Simulation summary

HfZrO4 in Pc, monoclinic, oxygen vacancy neighboring a substitutional gallium impurity at the hafnium site, polar orthorhombic phase, Hf and Zr in alternate (001) planes, charge +2, spin 1/2, on the O site with 2 Hf and 1 Zr at a mean 2.11 Å, about C1 symmetry, nucleus: Zr with 7 O at 2.02 to 2.32 Å, 2.32 Å from the atom with the most spin by r2SCAN on HSE06 geometries => ⁹¹Zr quadrupole coupling constant CQ -36.6 MHz, ∫(ρ↑ − ρ↓) dV over the atom's Voronoi cell -0.011 electrons
monoclinic ZrO2 in P2_1/c, monoclinic, oxygen vacancy neighboring a substitutional niobium impurity at the zirconium site, charge -2, spin 1/2, on the O site with 4 Zr at a mean 2.21 Å, about C1 symmetry, nucleus: Zr with 7 O at 2.05 to 2.28 Å, 3.47 Å from the atom with the most spin by DD-PBE0 on HSE06 geometries (remark: not checked against measurements) => ⁹¹Zr quadrupole coupling constant CQ -17.5 MHz
zircon (ZrSiO4), substitutional nitrogen impurity at the oxygen site, charge +2, spin 1/2, about C1 symmetry, nucleus: Zr with 8 O at 2.04 to 2.53 Å, 3.43 Å from the atom with the most spin by HSE06 (remark: a lower, rearranged state exists) => ⁹¹Zr quadrupole coupling constant CQ -44.7 MHz, η_EFG 0.40, ∫(ρ↑ − ρ↓) dV over the atom's Voronoi cell 0.005 electrons, integrated s spin density inside the atomic PAW sphere 0.001 electrons, integrated p spin density inside the atomic PAW sphere 0.001 electrons, d-orbital spin population in the atom's PAW sphere 0.002 electrons
ferroelectric orthorhombic HfO2, substitutional zirconium impurity at the hafnium site neighboring a substitutional zirconium impurity at the hafnium site, charge -1, spin 1/2, about C1 symmetry, nucleus: Zr with 7 O at 2.08 to 2.27 Å, part of the defect and with the most spin by PBEsol on HSE06 geometries (remark: not checked against measurements; the electron may be partly the host's own) => ⁹¹Zr quadrupole coupling constant CQ 25.7 MHz